Q: What does r2SCAN+rVV10 give for AlN(0001), with NH2 on three in four of the top Al atoms and NH3 on the rest, after replacing 6.0 NH2 per nm² by Cl (1.00 nm² cell) (remark: a rebuilt layer, which a real surface needn't reach; the polar slab has an unscreened field)?
A: The change in vacuum level on surface modification, aligned to the potential in the slab interior is 2.15 eV.

Q: What does PBE0-D3(BJ)//ωB97X-D3(BJ) give for the dissociation of SnH2Br2 into SnHBr2 and H in the gas phase (remark: not checked against measurements)?
A: The bond strength (BDE, 0 K) is 2.84 eV.

Task: estimate the PBEsol result for Si (Fd-3m) (in tension along [210], other stresses relaxed) (remark: not checked against measurements).
Answer: engineering strain at the peak of the tensile stress–strain curve 17.5 %

Task: estimate the ωB97M-V/SMD//B3LYP-D4 with 12 explicit outer waters and a learned potential's vibrations result for the aqueous conversion of [YF3(H2O)4] (capped trigonal prismatic, singlet) to [YF3(H2O)5] (dodecahedral, singlet) (balanced by liquid water) (remark: not checked against measurements; unsure by about 10 kJ/mol).
Answer: standard free energy change ΔG° at 25 °C 0.0 kJ/mol

Q: What does HSE06 ΔSCF on r2SCAN geometries give for an O atom (neighbours Ga at 1.82 Å (which has 3 O), Ga at 1.95 Å (5 O), In at 2.12 Å (5 O); 2.63 Å from the defect) at an O vacancy holding two H (charge 0; as two H on metals; the missing O was bonded to 2 Ga and 1 Zn; nearest metals Zn at 1.8 Å, Ga at 2.0 Å, Ga at 2.2 Å, In at 3.6 Å and Zn at 3.7 Å) in InGaZnO4 quenched into the amorphous state at 270 K ps⁻¹ (remark: not checked against measurements; a learned potential made the glass; includes a lasting rearrangement of the glass)?
A: The EB(O 1s) − ⟨EB(O 1s, defect-free film)⟩ is 0.06 eV.

Q: What does r2SCAN+rVV10//rev-vdW-DF2 give for the reaction SiHI3* → SiHI2* + I* on Ni/Si-terminated NiSi(111) (remark: the same calculation in rev-vdW-DF2 missed its lab check; the saddle is mainly another motion than the bond's breaking; further bonds break past the saddle)?
A: The forward activation barrier from the adsorbed reactant is 0.09 eV and the Ea,app (from the gas-phase reactant) is -0.73 eV.

Q: What does RPBE//rev-vdW-DF2 give for dissociation of adsorbed cyclo[C(CH(CH3)2)CHCC(CH3)(O)CHCH] into cyclo[C(CH(CH2)(CH3))CHCC(CH3)(O)CHCH]* and H* on Ru(10-15) (remark: not checked against measurements)?
A: The ΔE_rxn (species adsorbed separately) is -0.31 eV.

Q: What does rev-vdW-DF2 on r2SCAN+rVV10 geometries give for the reaction Mg-O + H2O → Mg-OH + H-O of one molecule with one Mg-O bond in MgAl2O4 with an amorphous structure (at one 2.27 Å bond picked for a low transition state, with the attacked Mg bonded to 5 O, and the leaving O to 2 Al and 2 Mg at angles of 86°, 89° and 127° to the bond) (remark: not checked against measurements; a learned potential made the glass; other bonds change too; the search is unsure in glasses with a metal)?
A: The energy of the pre-reaction complex relative to the gas-phase molecule and the bare glass is -0.31 eV.

Q: What does a collision-limit estimate on ωB97M(2)//PBE0-D3(BJ) give for the gas-phase reaction MgCp(SiMe3) → MgCp + SiMe3 (remark: not checked against measurements)?
A: The upper-bound log10 k(p→∞) at 200 °C, with k in s⁻¹ is -8.4, the upper-bound log10 k(p→∞) at 300 °C, with k in s⁻¹ is -3.8 and the upper-bound log10 k(p→∞) at 400 °C, with k in s⁻¹ is -0.6.

Q: What does LAK on r2SCAN geometries give for an In atom (bonded to 5 O; 3.31 Å from the defect) at interstitial H (charge -1; as H on metal; nearest metals In at 1.9 Å, In at 2.2 Å, In at 2.6 Å, In at 3.2 Å and In at 3.3 Å) in amorphous In-Ga-Zn oxide (In:Ga:Zn = 10:1:1) (remark: such values missed their lab check, which had only other elements; a learned potential made the glass; usually not the lowest form at this charge)?
A: The ¹¹⁵In quadrupole coupling C_Q (eQV_zz/h) is -267 MHz.

Task: estimate the r²SCAN result for an added indium atom in amorphous silicon oxycarbide with 9% C and no H (charge +1, mean over cells' lowest sites) (remark: this method missed its lab check; the glass is a bond-switching model).
Answer: separation of the indium atom from its closest neighbor 2.74 Å

Q: What does HSE06 give for hexagonal close-packed osmium (remark: not checked against measurements)?
A: The ρλ along the a axis at constant λ is 6.78 ×10⁻¹⁶ Ω m², the (ρ₀λ)_c, constant mean free path is 4.38 ×10⁻¹⁶ Ω m² and the direction-averaged ρ₀λ product (constant mean free path approximation) is 5.74 ×10⁻¹⁶ Ω m².

Task: estimate the PBE0-D3(BJ) result for gaseous InH2(OiPr).
Answer: minimum In-H distance from the central atom to a ligand 1.704 Å, maximum centre–ligand In–H bond distance 1.715 Å, In-L bond length (L bound through O) 1.987 Å, IAO partial charge of the central In atom 0.83 e and Bader partial charge on the In centre 1.32 e

Task: estimate the HSE06 result for B_i migration in zinc blende SiGe (#216) (an ordered alloy, path: the lowest for long-range travel, charge +1) (remark: a rival form or path lies close; not checked against measurements).
Answer: pressure derivative of the migration barrier, dE_m/dP -5.0 Å3, lowest slope of migration energy vs. tensile biaxial strain in the (001) plane among hop orientations -4 meV/%, maximum ∂Em/∂ε_biax over orientations, (001) plane, tensile strain positive 110 meV/%, smallest signed change in migration barrier per unit tensile strain over all orientations, uniaxial stress along [110] -72 meV/% and highest change in migration barrier per unit tensile strain over all orientations, uniaxial stress along [110] 83 meV/%

Task: estimate the PBE0-D3(BJ)//ωB97X-D3(BJ) result for electron-impact ion-pair formation of Pt⁺ and Br⁻ from gas-phase PtBr (remark: not checked against measurements).
Answer: thermochemical threshold Eth(0 K) 8.66 eV

Task: estimate the PBEsol ΔSCF on r2SCAN+rVV10 geometries result for a Pt atom (in C9H15Pt; bonded to 8 C) of the adsorbed product of the step Pt(MeCp)Me3 → C9H15Pt* + H* (Pt(MeCp)Me3 dissociates at a C-H bond of the ring's methyl) on pristine iridium (111) substrate (coverage 0.98 per nm²) (remark: its lab check passed, but had no case like this; its calibration, in a metal, may not carry over; the product may have lower forms; a charge-transfer final state, so the main line may lie higher; less sure for a transition metal in a compound).
Answer: Pt 4f7/2 core-level binding energy (CLBE, Fermi-level reference, aligned to one measured peak) 72.99 eV